First-principles data

Q: What does GGA-PBEsol give for F atom adsorption on the (0001) surface of Ru in P63/mmc (unreconstructed, with the B step (close-packed, with a triangular microfacet), on the vicinal (01-19) surface with terraces 10.5 Å wide on average, between A and B steps in turn, one F per 8.1 Å of step, with F in the terrace's middle, in an hcp hollow, bonded to 3 Ru of the terrace)?
A: The z − z(unrelaxed terrace) is 1.58 Å and the minimum F-Ru distance is 2.20 Å.

Q: What does B3LYP-D4/C-PCM with no outer waters give for aqueous [CdCl3(OH)]²⁻ (tetrahedral, singlet)?
A: The highest ν_harm is 3799 cm-1.

Q: What does detailed balance with unit sticking on r2SCAN+rVV10//rev-vdW-DF2 give for H2O adsorbed on the Si-terminated TaSi2(10-12) surface (remark: the same calculation in rev-vdW-DF2 missed its lab check on binding energies)?
A: The log10 of the desorption rate constant in s⁻¹ at 200 °C is 10.2, the log10 of the desorption rate constant in s⁻¹ at 300 °C is 11.0 and the log10 of the desorption rate constant in s⁻¹ at 400 °C is 11.5.

Task: estimate the r2SCAN+rVV10//rev-vdW-DF2 result for SiI2N(CH3)2(a) → N(CH3)2(a) + SiI2(a) at the Si-terminated NbSi2(10-12) surface (remark: not checked against measurements; the surface itself rearranges).
Answer: reaction energy with each species adsorbed separately -0.40 eV

Task: estimate the rev-vdW-DF2 result for the reaction MoCp(CO)3* → Mo(CO)3* + (Cp)* on Mo(110) (remark: DFT didn't follow the whole path).
Answer: Mo–C distance in the transition state, breaking bond 2.45 Å, magnitude of the TS imaginary frequency with the slab atoms held fixed 65 cm-1, q_Bader(ads) at the TS -3.13 e and ZPE correction to the forward barrier -0.12 eV

Task: estimate the r2SCAN+rVV10//rev-vdW-DF2 result for an adlayer of N(CH3)2 on Al-terminated Al3Ti(110) (1.4 nm² cell) (remark: not checked against measurements; the surface itself rearranges; may be far too high, as forms that rebuild the surface were set aside).
Answer: mean energy of formation per adspecies at a surface density of 7.1 nm⁻², relative to CH4(g), NH3(g) and H2(g) 2.22 eV

Q: What does r2SCAN+rVV10 give for wurtzite Ga0.75Sc0.25N with compensating vacancies on 4.17% of the cation sites and compensating vacancies on 4.17% of the N sites (stress-free, one quasi-random Ga34Sc12N46 cell, lowest unconstrained path found for polarization reversal in 48 formula units)?
A: The transition-state cell volume normalised by the number of cation sites is 24.27 Å³, the transition-state c/a ratio is 1.622 and the calculated band gap (at the transition state) is 1.7 eV.

Q: What does rev-vdW-DF2 give for an adatom of Cr on free-standing monolayer h-BN (remark: the electrons may not be bound; such values missed their lab check)?
A: The acceptor ionization energy (0/−1) is 4.50 eV and the ε(0/-1) − E_vac is -1.47 eV.

Q: What does rev-vdW-DF2 give for Ge substituting for one Rh atom 4.5 Å beneath the stepped Rh(211) surface?
A: The signed vertical distance of Ge above the clean slab's top atoms is -4.56 Å, the off-centre displacement of the germanium atom is 0.01 Å, the shortest Ge–Rh distance is 2.67 Å, the Bader charge on Ge is 0.48 e and the maximum relaxation distance of any host atom is 0.03 Å.

Q: What does rev-vdW-DF2 give for CH3N(CH3)CHCN(CH3)CH3 adsorbed on Co(0001)?
A: The adsorbate net charge from Bader charge analysis is -0.50 e, the work function change upon adsorption at one adsorbate per 0.85 nm² is -1.75 eV and the highest harmonic vibrational frequency of the adsorbate is 3025 cm-1.

Task: estimate the r2SCAN+rVV10 result for a freestanding rutile-type SnO2 (P42/mnm) nanosheet with (100) faces and a thickness of 6 cation layers (2×1 cell, with 2 × (O replaced by NH) on each face per 30 Å² cell) (remark: not checked against measurements; sensitive to the arrangement of H).
Answer: relative change in interlayer spacing from the bulk value for cation layers 1 and 2 (layer 1 at the face with the higher vacuum level) 1.5 %, relative change in interlayer spacing from the bulk value for cation layers 2 and 3 (layer 1 at the face with the higher vacuum level) 0.2 %, relative change in interlayer spacing from the bulk value for cation layers 3 and 4 (layer 1 at the face with the higher vacuum level) 0.2 %, relative change in interlayer spacing from the bulk value for cation layers 4 and 5 (layer 1 at the face with the higher vacuum level) 0.3 % and relative change in interlayer spacing from the bulk value for cation layers 5 and 6 (layer 1 at the face with the higher vacuum level) -2.2 %

Q: What does binary-encounter-Bethe (BEB) theory on Hartree-Fock orbitals with an ωB97M-V threshold give for gaseous Al(NH2)3 (name: triamidoaluminium) (remark: not checked against measurements)?
A: The total electron impact ionisation cross-section at 10 eV is 0.195 Å², the total electron impact ionisation cross-section at 12 eV is 0.839 Å², the total electron impact ionisation cross-section at 15 eV is 1.96 Å², the total electron impact ionisation cross-section at 20 eV is 4.20 Å², the total electron impact ionisation cross-section at 30 eV is 7.45 Å² and the total electron impact ionisation cross-section at 50 eV is 10.2 Å².

Q: What does PBE0-D3(BJ)//ωB97X-D3(BJ) give for the gas-phase dissociative electron attachment e⁻ + SiH3(iPr) → SiH3 + iPr⁻ (remark: not checked against measurements)?
A: The thermochemical threshold at 0 K is 3.64 eV.

Q: What does PBEsol on rescaled r2SCAN geometries give for a free-standing 0.77 nm thick (100) film of Ir in Fm-3m (4 atomic layers, with 6.7 O atoms/nm² adsorbed in an ordered layer on the top face, 300 K, current along [011]) (remark: not checked against measurements)?
A: The ballistic Landauer conductance per width is 13.1 G₀/nm, the G_ballistic/A is 1.32 ×10¹⁵ S/m², the ballistic G/A as a fraction of the bulk value is 0.647, the fraction of bulk conductivity at the same constant scattering time is 0.381 and the ballistic conductance normalised by that of the bare film for the same transport direction is 0.589.

Task: estimate the transition-state theory on rev-vdW-DF2//r2SCAN+rVV10 result for bis(cyclopentadienyl)dihydridomolybdenum adsorbed on amorphous TiO2 with 4.1 OH per nm² (1.46 nm² cell) (remark: not checked against measurements; one patch of a glass that a learned potential made).
Answer: activation energy of non-dissociative desorption at 250 °C (Arrhenius) 1.09 eV, log10 of the rate constant for non-dissociative desorption in s⁻¹ at 150 °C 4.3, log10 of the rate constant for non-dissociative desorption in s⁻¹ at 250 °C 6.8, log10 of the rate constant for non-dissociative desorption in s⁻¹ at 350 °C 8.5 and log10 of the rate constant for non-dissociative desorption in s⁻¹ at 450 °C 9.6

Task: estimate the HSE06 on r2SCAN+rVV10 geometries result for antipolar orthorhombic (Pbca) HfO2 doped with 6.25 cat.% Si (clamped to the polar phase's (111) plane at +1% biaxial strain, in its own lowest orientation, one quasi-random Hf30Si2O64 cell) (remark: not checked against measurements).
Answer: calculated band gap (counting any defect levels) 5.5 eV

Q: What does HSE06 on r2SCAN geometries give for a Zn atom (bonded to 3 O; 1.66 Å from the defect) at an O vacancy (charge 0; the missing O was bonded to 1 In and 4 Zn; nearest metals Zn at 1.7 Å, Zn at 1.7 Å, In at 2.3 Å, Zn at 2.3 Å and Zn at 2.4 Å) in a-InZnO (In:Zn = 1:5) (remark: such values missed their lab check; a learned potential made the glass; it may ionize in a larger cell; the sign means little, as η is near 1)?
A: The C_Q(⁶⁷Zn) is -17.6 MHz.

Task: estimate the ωB97X-D3(BJ) result for gaseous SiHMe⁺ (doublet, cation of: hydrido(methyl)silicon).
Answer: ZPVE 1.145 eV, min. harmonic vib. freq. 154 cm-1 and maximum harmonic wavenumber ν̃_max 3182 cm-1

Q: What does a collision-limit estimate on PBE0-D3(BJ) give for the gas-phase reaction SbH2(NHMe) → SbH2 + NHMe (remark: not checked against measurements)?
A: The log10 of the upper limit to the high-pressure-limit rate constant (s⁻¹) at 200 °C is -5.9, the log10 of the upper limit to the high-pressure-limit rate constant (s⁻¹) at 300 °C is -1.7 and the log10 of the upper limit to the high-pressure-limit rate constant (s⁻¹) at 400 °C is 1.2.

Task: estimate the rev-vdW-DF2 result for Al(CH3)2Cl adsorbed on Al-terminated θ-CuAl2(001) precovered with 6.8 CH3 per nm² (1.46 nm² cell) (remark: the surface itself rearranges).
Answer: internal Al-C bond length of the adsorbate 1.96 Å and internal Al-Cl bond length of the adsorbate 2.16 Å

Q: What does RPBE//rev-vdW-DF2 give for bond scission in CHNH2* yielding CNH2* + H* on Si-terminated HfSi(210) (axes chosen so that b < c < a) (remark: not checked against measurements)?
A: The reaction energy with each species adsorbed separately is 0.51 eV.

Q: What does PBEsol ΔSCF on r2SCAN+rVV10 geometries give for a C atom (bonded to H and 2 C; one of 5 alike) of intact adsorbed aniline on aminated m-HfO2(001) (3.8 μ-NH2 nm⁻², 3.8 μ-OH nm⁻²) (coverage 0.95 per nm²) (remark: not checked against measurements; the surface is metastable, as it has a lower form)?
A: The core-level C 1s binding-energy shift (relative to C bonded to H and 2 C in gaseous aniline, 1.39 and 1.40 Å from its heavy neighbours) is -0.50 eV.

Q: What does rev-vdW-DF2//r2SCAN+rVV10 give for the reaction SiMe3(OMe) → SiMe3* + OMe* (SiMe3(OMe) = methoxytrimethylsilane) on bare (110) face of tungsten (1.13 nm² cell) (remark: r2SCAN+rVV10 missed its lab check on barriers)?
A: The transition-state energy relative to the adsorbed state is 0.46 eV and the E_TS relative to the separated reactants is -0.37 eV.

Q: What does HSEsol give for Al(Ge) in α-quartz GeO2 in P3121 (in its lowest form at each charge) (remark: not checked against measurements)?
A: The acceptor ionization energy (0/−1) is 1.43 eV, the pressure coefficient of the (0/-1) transition level relative to the valence band maximum is 8 meV/GPa and the pressure coefficient of E_C − ε(0/-1) is 36 meV/GPa.